DFT results

- SrTaNb2C6 in Cm, -1.2% biaxial strain in the (010) plane: DFT (PBE) distance from strontium to the furthest atom in its first coordination sphere 2.779 angstrom, εzz (z normal to the (010) plane) 1.221 %
- SrTiO3 in Amm2, +1.5% uniaxial strain along [001]: DFT (PBE) distance from strontium to the furthest atom in its first coordination sphere 3.022 angstrom, mean transverse normal strain -0.227 %
- Sr₂PdO₃ in Immm: DFT (PBE) distance from strontium to the furthest atom in its first coordination sphere 2.704 angstrom
- Ba₂SrTi₃O₉ in Cm, (001) biaxial strain, ε = -0.5%: DFT (r2SCAN) distance from strontium to the furthest atom in its first coordination sphere 2.897 angstrom